Computed values

## antipolar orthorhombic (Pbca) ZrO2 with Ga on 3.12% of the cation sites, Sc on 3.12% of the cation sites and compensating vacancies on 1.56% of the O sites, stress-free, one quasi-random Zr30GaScO63 cell
r2SCAN+rVV10 results
mean Bader charge of Ga: 2.00 e
mean Bader charge of Zr: 2.69 e
mean Bader charge of Sc: 2.14 e
mean Bader charge of O: -1.34 e

## GaN, layered hexagonal, buckling suppressed by constraint, Sc dopant on 16.7% of cation sites, epitaxially strained to the (0001) plane of the wurtzite phase at +3% biaxial strain, single Ga40Sc8N48 SQS
r2SCAN+rVV10 results
mean Bader charge of Ga: 1.69 e
mean Bader charge of Sc: 1.90 e
mean Bader charge of N: -1.73 e

## B1-phase Ga0.75Sc0.25N with Lu occupying 2.08% of cation sites, zero pressure, one Ga35Sc12LuN48 SQS
r2SCAN+rVV10 results
mean Bader charge of Ga: 1.71 e
mean Bader charge of Sc: 1.92 e
mean Bader charge of Lu: 1.97 e
mean Bader charge of N: -1.77 e

## cubic rocksalt (B1) GaN with zinc and silicon substituting 25% and 25% of the cations, respectively, zero pressure, one Ga24Zn12Si12N48 SQS
r2SCAN+rVV10 results
mean Bader charge of Ga: 1.74 e
mean Bader charge of Si: 3.11 e
mean Bader charge of Zn: 1.21 e
mean Bader charge of N: -1.95 e

## polar orthorhombic ZrO2 (space group Pca2_1) with 6.25% of the cations replaced by Ga and 6.25% by Ta, zero pressure, one Zr28Ga2Ta2O64 SQS
r2SCAN+rVV10 results
mean Bader charge of Ga: 2.01 e
mean Bader charge of Zr: 2.69 e
mean Bader charge of Ta: 3.04 e
mean Bader charge of O: -1.33 e

## Ga0.75Sc0.25N, layered hexagonal, buckling suppressed by constraint, Gd dopant on 4.17% of cation sites, zero pressure, one Ga34Sc12Gd2N48 SQS
r2SCAN+rVV10 results
mean Bader charge of Ga: 1.67 e
mean Bader charge of Sc: 1.90 e
mean Bader charge of Gd: 1.90 e
mean Bader charge of N: -1.73 e

## cubic rocksalt (B1) GaN with zinc and zirconium substituting 8.33% and 8.33% of the cations, respectively, zero pressure, one Ga40Zn4Zr4N48 SQS
r2SCAN+rVV10 results
mean Bader charge of Ga: 1.74 e
mean Bader charge of Zr: 2.40 e
mean Bader charge of Zn: 1.20 e
mean Bader charge of N: -1.75 e

## zinc blende GaN co-doped with 4.17% Mg and 4.17% Ti on the cation sites, zero pressure, one Ga44Mg2Ti2N48 SQS
r2SCAN+rVV10 results
mean Bader charge of Ga: 1.65 e
mean Bader charge of Ti: 2.04 e
mean Bader charge of Mg: 1.69 e
mean Bader charge of N: -1.67 e

## zinc blende GaN with O on 6.25% of the anion sites and compensating vacancies on 2.08% of the cation sites, unstrained Ga47N45O3 supercell
r2SCAN+rVV10 results
mean Bader charge of Ga: 1.67 e
mean Bader charge of N: -1.65 e
mean Bader charge of O: -1.32 e

## GaN, layered hexagonal, buckling suppressed by constraint, Y dopant on 33.3% of cation sites, epitaxially strained to the (0001) plane of the wurtzite phase at +3% biaxial strain, single Ga32Y16N48 SQS
r2SCAN+rVV10 results
mean Bader charge of Ga: 1.62 e
mean Bader charge of Y: 1.98 e
mean Bader charge of N: -1.74 e

## wurtzite GaN with Zn on 25% of the cation sites and Zr on 25% of the cation sites, stress-free, one quasi-random Ga24Zn12Zr12N48 cell
r2SCAN+rVV10 results
mean Bader charge of Ga: 1.64 e
mean Bader charge of Zn: 1.10 e
mean Bader charge of Zr: 2.30 e
mean Bader charge of N: -1.67 e